Computed values

| Crystal | Space group | Method | Result |
|---|---|---|---|
| Zr₃Cu₂AuAl₃ | P6̄2m | SCAN | density of states N(E) averaged over approximately E_F ± 0.2 eV 0.333 states/eV per atom |
| GaB₂NSb₂ | P3m1 | DFT (PBEsol) | density of states N(E) averaged over approximately E_F ± 0.2 eV 0.085 states/eV per atom; Voigt–Reuss–Hill shear modulus 66.67 GPa; polycrystalline Young's modulus (Hill) 164.6 GPa; elastic stiffness constant C11 201.5 GPa; elastic stiffness constant C12 62.52 GPa; elastic stiffness constant C13 39.20 GPa |